Computed values

Ga2SbZr5 (space group Fmmm, #69), germanium dopant on an antimony site, substitution level 1/4 by GGA-PBEsol -> density of states within about 0.4 eV of the Fermi level 1.116 states/eV per atom
Mo2NbReS8 (space group Pmm2, #25), neutral molybdenum monovacancy (site 1 of 2), simulation box of 24 atoms by r2SCAN+D3(BJ) -> density of states within about 0.4 eV of the Fermi level 0.571 states/eV per atom
L12 Rh3Ti, platinum dopant on a titanium site, substitution level 1/8 by GGA-PBEsol -> density of states within about 0.4 eV of the Fermi level 0.903 states/eV per atom
In2GaBSb4 (space group Pmm2), neutral Ga vacancy, 32-atom cell by r²SCAN -> density of states within about 0.4 eV of the Fermi level 0.317 states/eV per atom
RhSi3Y3 (space group P-1, #2) by HSE -> density of states within about 0.4 eV of the Fermi level 0.447 states/eV per atom
Ca3N (space group P63/mcm, #193), oxygen dopant on a nitrogen site, substitution level 1/6 by HISS -> density of states within about 0.4 eV of the Fermi level 0.398 states/eV per atom
Ag4In (space group I4/m, #87), lithium dopant on a silver site, Li doping level: 25% by r²SCAN -> density of states within about 0.4 eV of the Fermi level 0.263 states/eV per atom
Hf6PtTe2 (space group P31m) by DFT-LDA -> density of states within about 0.4 eV of the Fermi level 0.612 states/eV per atom
In2MnZr6 (space group P-62m, #189), neutral indium-on-zirconium antisite defect (14-fold site), simulation box of 27 atoms by GGA-PBEsol -> density of states within about 0.4 eV of the Fermi level 1.036 states/eV per atom
ZrTiAs (space group I4/mmm) by HSE -> density of states within about 0.4 eV of the Fermi level 0.431 states/eV per atom
C3TiZr2 (space group I4/mmm, #139), tungsten dopant on a titanium site, substitution level 1/5 by r2SCAN+SOC -> density of states within about 0.4 eV of the Fermi level 0.191 states/eV per atom
Y4Se3O2 (space group C2/m) by r²SCAN -> density of states within about 0.4 eV of the Fermi level 0.311 states/eV per atom
AgCoRu6 (space group P4/mmm, #123), neutral silver-on-cobalt antisite defect, simulation box of 32 atoms by BEEF-vdW -> density of states within about 0.4 eV of the Fermi level 1.409 states/eV per atom
In3Sc2Zn3 (space group Pmmm, #47), lutetium dopant on a scandium site, substitution level 1/8 by HSE -> density of states within about 0.4 eV of the Fermi level 0.385 states/eV per atom
AsS2SeSn4 (space group P2/m, #10), neutral sulfur-on-arsenic antisite defect, simulation box of 32 atoms by r2SCAN+rVV10 -> density of states within about 0.4 eV of the Fermi level 0.282 states/eV per atom
CrMnSiV (space group F-43m, #216) by r²SCAN (remark: doubtful) -> density of states within about 0.4 eV of the Fermi level 0.476 states/eV per atom, spin polarisation near the Fermi level -97.11 %, largest spin moment on one atom 1.734 μB